hydroxylated α-Al2O3(0001) slab carrying 15.3 bridging OH groups per square nanometer of surface, Si atom (in C4H12NSi; bonded to N and 2 C, and to O of the surface) of the adsorbed product of the step O-H* + SiMe2(NMe2)2 → O-SiMe2(NMe2)* + HNMe2, areal coverage of 0.73 per square nanometer / r2SCAN+rVV10 (remark: the product may have lower forms) / bond length Si-N: 1.76 Å / bond length Si-C: 1.87 Å / bond length Si-O (to the surface): 1.64 Å / height above the adsorbate-free surface's top heavy atom: 1.8 Å